DFT results

(110) tetragonal NbIr₈ surface [I4/mmm, tetragonal], 17.4 Å film
functional: r²SCAN+SOC
work function Φ: 5.26 eV

tetragonal TaNi₈ [I4/mmm, tetragonal], point defect Fe_Ni (next to 11 Ni and 1 Ta), 1 in 24
functional: r²SCAN
density of states within about 0.4 eV of the Fermi energy: 0.848 states/eV per atom
DOS spin polarization near EF: -51.07 %
total spin moment per cell: 9.879 Bohr magnetons
largest on-site spin moment: 3.062 Bohr magnetons

(11-20) trigonal MgCd₂Se₂Te surface [P3m1, trigonal], 6.6 Å film
functional: HSEsol
ionization potential: 6.14 eV

rhombohedral Li₂MgZnN₂ [R3m, rhombohedral]
functional: GGA-PBEsol
harmonic mean of the directional hole effective masses: 0.462 mₑ
modulus of rigidity (Hill average): 86.72 GPa
Young's modulus (Voigt–Reuss–Hill average): 206.7 GPa
c11: 223.6 GPa
c12: 49.43 GPa

BAl4PSb2As2 [Pm]
functional: r²SCAN
alloy formation enthalpy from the R3m parent compounds BAl₄PSb₄ and BAl₄PAs₄: 26.30 meV atom⁻¹

MnRuBi2P2 [Pm]
functional: r²SCAN
remark: doubtful
alloy formation enthalpy from the P2/m parent compounds MnRuP₄ and MnRuBi₄: 70.58 meV atom⁻¹

hexagonal Ru₇Ir₃ [P-6m2, hexagonal], point defect Cu_Ru (site 1 of 4), 14.3% Cu
functional: r²SCAN
density of states within about 0.4 eV of the Fermi energy: 0.888 states/eV per atom

tetragonal Zr₅Ru₄Ni [P4/mmm, tetragonal]
functional: DFT-LDA
density of states within about 0.2 eV of the Fermi energy: 0.633 states/eV per atom